Simulation summary

1. alpha-quartz SiO2 in P3221, Ga on Si's site next to interstitial H, net spin 0 μB at charge 0 and 1 μB at charge -1: DD-r²SCAN (remark: it has rearranged away from the named sites; one charge is never the lowest (negative U); such values missed their lab check) energy released on relaxing charge state 0 from the equilibrium geometry of charge state -1 to its own 3.03 eV
2. Ge–Ge bond cleavage by water in the Ge cluster model Ge(GeH3)F2-GeH3 in the aqueous phase, model with 3 extra explicit waters, reacting directly in pure water without forming an adduct: LC-ωPBE-D3(BJ)/SMD//B3LYP-D4 (remark: this method missed its lab check) reactant-complex free energy at 25 °C, referenced to the free reactants 25.6 kJ mol⁻¹, G(TS1) − G(separated reactants) for Ge–O formation, Ge–Ge cleavage and H transfer at 25 °C 158.7 kJ mol⁻¹, G(intermediate) − G(separated reactants) at 25 °C (bond broken, new group on the center) 144.9 kJ mol⁻¹, product-complex free energy at 25 °C, referenced to the free reactants 5.9 kJ mol⁻¹
3. wurtzite GaN in P63mc, Au on Ga's site, charge -2: DFT-r2SCAN (remark: such values missed their lab check) initial-state N 1s core-level binding energy shift relative to the pristine crystal for an atom 2.2 Å from the defect center -1.29 eV, ΔE_B(N 1s) relative to the perfect crystal (initial state, mean of 3 atoms 2.3 Å from the defect centre) -1.56 eV
4. perovskite BaTiO3 with 1 Ba for Ti and 1 O vacancy in 8 formula units, lowest arrangement found, stress-free, space group Cm: r²SCAN+rVV10 (remark: not checked against measurements) effective coordination number (ECN) of titanium 4.4, Δr_max(Ti) from the ideal site 0.60 Å, Δr_max(O) from the ideal site 1.37 Å
5. non-crystalline In–Ga–Zn oxide with [In]:[Ga]:[Zn] = 2:2:1, O atom (bonded to 2 In, 1 Ga and 1 Zn at 1.84 to 2.35 Å), defect-free, melt-quenched sample 4: HSE06 on r²SCAN geometries (remark: such values missed their lab check; a learned potential made the glass) ¹⁷O quadrupolar coupling constant C_Q -1.53 MHz
6. the reaction CH3OH* → CH3* + OH* on Ni/Si-terminated NiSi(010) (axes b < a < c): r²SCAN+rVV10//rev-vdW-DF2 (remark: not checked against measurements) reaction energy at infinite separation of the adsorbed species -1.99 eV
7. reaction ZrHF3(g) + e⁻ → ZrHF2⁺(g) + F(g) + 2e⁻: B2GP-PLYP-D3(BJ)//ωB97X-D3(BJ) (remark: not checked against measurements) thermodynamic threshold (T = 0 K) 14.56 eV
8. GeSi3 in P-4m2, No. 115, cobalt interstitial, alloy with an ordered atomic arrangement: r²SCAN with HSE06 band edges (remark: a lower state may be missing; this method missed its lab check) most positive stable charge state 1 e, lowest charge state that is stable 0.00 e
9. cubic Y2O3 in Ia-3, Sb on Y's site, charge -2, on the Y site with 6 O at 2.25 to 2.33 Å, atom: Sb with 3 O at 2.11 to 2.54 Å, part of the defect: r²SCAN ΔSCF (remark: such values missed their lab check, which had only other elements) Sb 3d core-level binding energy shift relative to substitutional Sb on the Y site in charge state +2 -3.50 eV, initial-state Sb 3d binding-energy shift with respect to the Sb_Y defect with charge +2 -3.23 eV, final-state contribution to the Sb 3d core-level shift relative to Sb on the Y site in charge state +2 -0.27 eV
10. hydrolytic cleavage of the silicon–nitrogen bond of the SiCN model compound Si(CH3)2(NH2)-NHSiH3 by H3O⁺ in aqueous acid, associative pathway, 3 additional explicit waters, etchant concentration 1 mol/L: ωB97M-V/C-PCM//B3LYP-D4 (remark: this method missed its lab check) reactant-complex free energy at 25 °C, referenced to the free reactants -30.9 kJ mol⁻¹, ΔG(separated reactants → TS1) for Si-O formation with 2 H transfers at 25 °C 23.5 kJ mol⁻¹, G_rel of the 1st intermediate (adduct, T = 25 °C, referenced to separated reactants) 14.5 kJ mol⁻¹, relative Gibbs energy of TS2 (hydrogen transfer, 25 °C, separated reactants as zero) 12.9 kJ mol⁻¹, ΔG(IM2) relative to isolated reactants (adduct, T = 25 °C) -44.1 kJ mol⁻¹, ΔG(separated reactants → Si-N cleavage TS3) at 25 °C -35.0 kJ mol⁻¹
11. gas-phase dissociative ionization e⁻ + SnMe(OH) → SnMe + OH⁺ + 2 e⁻: CCSD(T)//ωB97X-D3(BJ) (remark: not checked against measurements) thermodynamic threshold (T = 0 K) 16.90 eV
12. an adlayer of AlCl on Mo(111), 1.2 nm² cell: RPBE//rev-vdW-DF2 (remark: not checked against measurements) average adsorption energy per adsorbate at a coverage of 9.2 nm⁻² (negative if bound) -2.52 eV, average adsorption energy per adsorbate at a coverage of 10.8 nm⁻² (negative if bound) -2.33 eV, average adsorption energy per adsorbate at a coverage of 11.6 nm⁻² (negative if bound) -2.15 eV
13. the gas-phase addition VOCl3 + HCl → V(OH)Cl4: ωB97X-D3(BJ) 298 K reaction entropy at 1 bar -138.0 J/(mol K), ΣZPE(products) − ΣZPE(reactants) 12.5 kJ mol⁻¹
14. Ir(111), with a quarter layer of O in fcc hollows (2×2), C atom (in CO; bonded to O, and to Ir of the surface) of reacted CoCp(CO)2 (split into C6H5CoO (on Ir) and CO (on Ir)), coverage 0.98 per nm²: RPBE ΔSCF on r²SCAN+rVV10 geometries (remark: its lab check passed, but had no case like this; other products may be lower) carbon 1s electron binding energy below the Fermi level after calibration against a single experimental peak 286.00 eV
15. hexafluoroacetylacetone (enol) adsorbed on hydroxylated monoclinic HfO2(-111), with 2.3 terminal OH and 2.3 bridging OH per nm², adsorbed as the whole molecule, 0.76 per square nanometre: ωB97M-V//r²SCAN+rVV10 (remark: not checked against measurements; at best metastable, as a reacted form is lower in r2SCAN+rVV10; a bond of the surface opens) energy of adsorption, negative when adsorption is favorable -1.99 eV
16. amorphous oxide of In and Zn in the atomic ratio 1:3, In atom (neighbours O at 2.07, 2.14, 2.15, 2.18 and 2.28 Å; H at 2.30 Å; nearest metal Zn at 2.97 Å; 2.3 Å from the defect) at an O vacancy holding two H (charge +1; as two H on metals; the missing O was bonded to 1 In and 3 Zn; nearest metals Zn at 1.9 Å, Zn at 2.1 Å, Zn at 2.2 Å, In at 2.4 Å and Zn at 3.0 Å): DFT-r2SCAN (remark: a learned potential made the glass; the structure isn't a minimum in HSE06; this form is never the stable one in HSE06) s-projected atomic spin population (PAW sphere) -0.001 electrons, p-orbital spin population in the atom's PAW sphere 0.000 electrons, l = 2 spin population in the atom's PAW augmentation sphere 0.003 electrons